Computed values

otherwise H-covered Ge(110), reaction Si4H10(g) → Si2H5* + Si2H5* (dissociative adsorption) at two bonded surface atoms (bare Ge and bare Ge), 1.36 nm² cell by transition-state theory on HSE06-D3(BJ)//r2SCAN+rVV10 (remark: r2SCAN+rVV10 missed its lab check on barriers) → log k (base 10, s⁻¹) referenced to the adsorbed state, T = 300 °C 5.5, log k (base 10, s⁻¹) referenced to the adsorbed state, T = 400 °C 6.5, log k (base 10, s⁻¹) referenced to the adsorbed state, T = 500 °C 7.3
pristine Ru(0001), Cl atom (bonded to Hf, and to Ru of the surface; one of 3 alike) of intact adsorbed HfCl4, coverage 0.99 × 10¹⁴ cm⁻² by PBEsol ΔSCF on r2SCAN+rVV10 geometries (remark: not checked against measurements) → Cl 2p3/2 CLS vs. Hf-bonded Cl in gas-phase HfCl4 (WF of the adsorbate-free surface added) -2.35 eV
the aqueous cleavage of the Si-Si bond of Si(SiH3)(OH)2-SiH3 (a cluster model of silicon) by OH⁻ with N(CH3)4⁺, 3 further explicit waters, etchant at 1 mol/L, its parts already together, associative path by PBE0-D3(BJ)/SMD//B3LYP-D4 (remark: this method missed its lab check) → ΔG of the reactant complex vs. separated reactants (25 °C) -28.1 kJ mol⁻¹, G(TS1) − G(separated reactants) for Si–O formation at 25 °C 31.8 kJ mol⁻¹, ΔG for forming the first intermediate, an adduct, from the separate reactants at 25 °C 12.9 kJ mol⁻¹, G(INT2) − G(separated reactants) at 25 °C (bond broken, new group on the center) -19.7 kJ mol⁻¹, Gibbs free energy of TS3 (H transfer) relative to the separated reactants at 25 °C -20.0 kJ mol⁻¹, ΔG(separated reactants → product complex) at 25 °C -109.4 kJ mol⁻¹
gaseous MnMe(CO)3, name: tricarbonyl(methyl)manganese by PBE0-D3(BJ)//ωB97X-D3(BJ) (remark: not checked against measurements; the double hybrid and the other functionals disagree) → vertical detachment energy (VDE) of the anion 2.12 eV
aniline adsorbed on clean Ir(111), coverage 0.98 × 10¹⁴ cm⁻², molecular state by r2SCAN+rVV10 → E_def(surface) 0.46 eV, ΔE_def of the adsorbate 2.08 eV, E_int between the deformed adsorbate and surface -5.46 eV, E_ads,nl (nonlocal dispersion part of the adsorption energy) -0.90 eV
2H-MoS2 in P63/mmc, interstitial Na by r2SCAN+rVV10 → nearest-neighbour Na–S distance, charge state +1 2.54 Å
dissociation of AlBrI into AlBr and I in the gas phase by B2GP-PLYP-D3(BJ)//ωB97X-D3(BJ) (remark: not checked against measurements) → energy required to break the bond at T = 0 K 1.64 eV
2H-MoSe2 (P63/mmc) with Re on 2% of the Mo sites (3.2×10²⁰ cm⁻³), bulk layered crystal, periodic array of neutral dopants, at the undoped r2SCAN+rVV10 lattice, no spin-orbit coupling by LAK on r2SCAN+rVV10 geometries (remark: the same calculation in HSE06 missed its lab check) → conductivity effective mass along c (pristine host, rigid-band model, same electron density) 0.577 m_e, optical mass tensor component normal to c for undoped host bands rigidly filled to the same electron density 0.678 m_e
5-fold site of α-AlF3(01-12), reaction Al* + F* + SiBr4(g) → AlBr* + SiFBr3(g) at a top Al atom (originally bonded to 5 F), 1.92 nm² supercell by r2SCAN+rVV10 (remark: not checked against measurements; a state may be metastable) → reaction energy ΔE for taking up the ligand 0.50 eV
single Pt atom on freestanding monolayer 1H-WSe2 with an O_Se substitutional defect in the upper face, at the transition state for crossing the sheet by r2SCAN+rVV10 → h above the central plane of the sheet -0.32 Å, Pt Bader charge -0.35 e, Pt magnetic moment (Hirshfeld) 0.00 μB, total spin moment of the cell 0 μB, nearest-neighbour Pt–Se distance 2.42 Å, nearest-neighbour Pt–W distance 2.49 Å
monoclinic zirconium oxide in P2_1/c, N at an interstitial site (N_{i}), charge 0, spin 1/2, about C1 symmetry, nucleus: Zr with 7 O at 2.08 to 2.32 Å and 1 N at 2.22 Å, 2.22 Å from the atom with the most spin by PBEsol on HSE06 geometries (remark: this charge is never the stable one; the isotropic part lacks core polarization) → ⁹¹Zr anisotropic hyperfine coupling constant b (A∥ = a + 2b) -0.15 MHz
monoclinic gallia, Ga-site Na (Na_{Ga}), Ga_oct site, charge state -2, n_def = 1 × 10²⁰ cm⁻³, scattering by free carriers not included, isotropic average by r2SCAN + T-matrix and Boltzmann transport (remark: this method missed its lab check on dopants that give free carriers; the defect's scattering is probably a little low) → κ_ph at 300 K for a 20 nm phonon-boundary scattering length 5.52 W/(m K), κ_ph at 300 K for a 100 nm phonon-boundary scattering length 8.88 W/(m K), κ_ph at 300 K for a 1000 nm phonon-boundary scattering length 13.5 W/(m K)
slab model of the orthorhombic Pca21 Hf0.5Zr0.5O2 (111) surface (free-standing, 4 cation layers), 1 × (F⁻ adsorbate on the positive side, substitutional F at an O site on the negative side) per 45 Å² cell, Hf and Zr occupying alternate planes, polar along c by r2SCAN on r2SCAN+rVV10 geometries (remark: not checked against measurements) → surface energy σ (mean of both faces, relative to the crystal and free HF and H2O at 0 K) 0.83 J/m2, ΔE vs. bulk m-phase (P21/c) and free HF and H2O at 0 K 348.0 meV per cation, bulk energy difference ΔE, parent phase minus monoclinic (P21/c) phase 54.6 meV per cation, reaction energy per pair of surface charges added to the bare film, consuming HF and releasing H2O (negative = favorable) -3.148 eV, vacuum level on the side the polarization points toward minus that on the opposite side 0.38 eV
gaseous Ni(allyl), name: (allyl)nickel by ωB97M-V without VV10//ωB97X-D3(BJ) (remark: not checked against measurements) → orientationally averaged static electronic polarizability 9.77 Å^3
alpha-Al2O3 in R-3c by rev-vdW-DF2 → relative energy of a competing Pna21 phase (this structure = 0) 0.022 eV per atom, relative energy of a competing C2/m phase (this structure = 0) 0.020 eV per atom
argutite (germanium oxide), O-site C (C_{O}), Δμ_i = 0 for all elements, relative to the elemental phases by HSE06 hybrid DFT (remark: not checked against measurements) → defect formation energy at mid-gap 7.52 eV, preferred defect charge q with the electron chemical potential at mid-gap 0.00 e, formation energy in the 0 charge state with the Fermi level at the valence band maximum 7.52 eV, formation energy in the -1 charge state with the Fermi level at the valence band maximum 9.63 eV